First-principles data

crystal	space group	system	method	volume per atom [Å³/atom]
Ti$_{3}$Ru intermetallic	P4/mmm	-	AM05	15
SrZnOTe	P6$_{3}$mc	biaxially strained by +0.75% in the (10$\bar{1}$0) plane	MACE-MPA-0 (machine-learned potential)	24
Ca$_{2}$H$_{3}$Br	P$\bar{3}$m1	-	r2SCAN+D3(BJ)	15
GaAl$_{3}$As$_{3}$Sb	P3m1	biaxially strained by -1.2% in the (0001) plane	HSE06	24